DFT results

transition-state theory on r2SCAN+rVV10 (no better than guessing on published processes) run on bare Ru(0001) versus methylated amorphous SiO2 (a model of SiOCH), with 2.8 Si-CH3 and 1.4 OH per nm², initial uptake of bis(ethylcyclopentadienyl)ruthenium after the inhibitor benzotriazole (100 Pa; a full layer wherever it stays), precursor at 10 Pa (remark: this method missed its lab check on sticking probabilities; first steps on ideal surfaces, not a film's selectivity; one patch of a glass that a learned potential made; the limits are for a further step that takes 1 s or no time; the slab may have a lower form; this approach missed its lab check on selectivity; uptake on Ru(0001) may be too high; uptake on SiOCH may be too high) finished: lower estimate of log10 of the relative uptake rate, Ru(0001) vs. SiOCH, at T = 150 °C = 18.8, upper limit of log10 of the uptake rate on Ru(0001) over that on SiOCH at 150 °C = 22.8